Calculated properties

| Formula | System | Functional | Remark | Zn 2p3/2 core-level shift from the substrate line (final-state part only) [eV] |
|---|---|---|---|---|
| hydroxylated wurtzite ZnO(0001) (5.6 bridging OH/nm²) | surface Zn atom (bonded to 4 O; 1.2 Å below the adsorbate-free surface's top heavy atom; one of 4 alike) beside reacted SiH2Cl2 (split into ClH2Si (on O) and Cl (on Zn)), coverage = 0.92/nm2 | r2SCAN ΔSCF on r2SCAN+rVV10 geometries | its lab check passed, but had no case like this; the slab has an unscreened polarization field; other products may be lower | 0.20 |